{"formula": "α-BaZn₂As₂", "sg": "#62", "xc": "an independent-particle absorption spectrum (r²SCAN+rVV10, shifted to HSE06's gap)", "calculated absorption onset offset E_onset − Eg [eV]": 0.72, "Δn at 589 nm": 0.454, "optical constant n at 589 nm": 4.18}
{"formula": "NdMo6Se8", "sg": "R-3", "xc": "r²SCAN+rVV10", "charge-current spin polarization Pj (majority spin positive) [%]": 0.00, "rms Fermi velocity [10⁵ m/s]": 1.54, "minimum plasma frequency over all directions [eV]": 0.91, "ρ0λ [10⁻¹⁶ Ω m²]": 50.7, "ρλ along the best axis [10⁻¹⁶ Ω m²]": 26.3, "(ρλ)_max (worst axis) [10⁻¹⁶ Ω m²]": 94.8}
{"formula": "Ra5Nb2O10", "sg": "Cmc21", "case": "(010) surface", "xc": "DFT-r2SCAN", "E_surf [J m-2]": 0.69}
{"formula": "B2 O6 Pt1 Sr1", "sg": "#148", "xc": "DFT-r2SCAN", "shear modulus G [GPa]": 49, "elastic modulus [GPa]": 130}
{"formula": "strontium iridium tin hydride SrIrSnH₂", "sg": "#194", "xc": "r²SCAN, with independent particles", "film k at 248 nm": 1.67, "film n at 248 nm": 1.82}
{"formula": "cesium copper zirconium sulfide Cs₂Cu₂ZrS₄", "sg": "#21", "xc": "r²SCAN+rVV10", "largest principal value of the r2SCAN BTE lattice thermal conductivity tensor at 300 K [W m-1 K-1]": 1.61}
{"formula": "sodium zinc gallium telluride NaZn₂GaTe₄", "sg": "#121", "case": "temperature: 300, bands: hse06, carriers: holes, doping: 19", "xc": "perturbation theory (r²SCAN)", "electronic contribution to the dielectric constant as entered in AMSET": 7.2}
{"formula": "barium bismuth oxide Ba₅Bi₃O", "sg": "#69", "case": "(011) face", "xc": "DFT-r2SCAN", "ionization potential (IP) [eV]": 2.58}
{"formula": "magnesium beryllium lead arsenide MgBePb₂As₄", "sg": "#82", "xc": "r²SCAN+rVV10", "net magnetization [μB per atom]": 0.00}
{"formula": "Na3 S3 Sb1 (110)", "sg": "#198", "xc": "r²SCAN+rVV10", "remark": "perhaps lowered by a distortion", "E_surf [J m-2]": 0.39}
{"formula": "Cu3 S1 Se2 Ta1 Te1", "sg": "#8", "xc": "r²SCAN+rVV10", "formation energy per atom [eV/atom]": -0.53}
{"formula": "strontium yttrium aluminum oxide Sr₆Y₂Al₄O₁₅", "sg": "#5", "xc": "r²SCANh", "remark": "without LO-TO splitting", "maximum zone-center phonon frequency (no LO-TO splitting) [cm-1]": 918}
{"formula": "manganese vanadium oxide Mn₅V₄O₁₂", "sg": "#15", "xc": "r²SCAN+U", "lowest zone-center optical phonon frequency [cm-1]": 92}
{"formula": "intermetallic Pt₃Au₂", "sg": "#166", "xc": "DFT-r2SCAN", "charge-current spin polarization Pj (majority spin positive) [%]": 7, "minimum plasma frequency over all directions [eV]": 5.29, "maximum plasma frequency over all directions [eV]": 6.59, "ρ0λ [10⁻¹⁶ Ω m²]": 7.9, "ρλ along the best axis [10⁻¹⁶ Ω m²]": 6.7, "(ρλ)_max (worst axis) [10⁻¹⁶ Ω m²]": 12.6}
{"formula": "Bi3 S3 Se1", "sg": "#11", "xc": "r²SCAN+rVV10", "bulk modulus B0 [GPa]": 44}
{"formula": "intermetallic TbPdCu₄", "sg": "#216", "xc": "DFT-PBEsol", "logarithmically averaged phonon energy ħω_log [meV]": 14.5, "twice the first moment of the Eliashberg function α²F(ω) [meV²]": 94}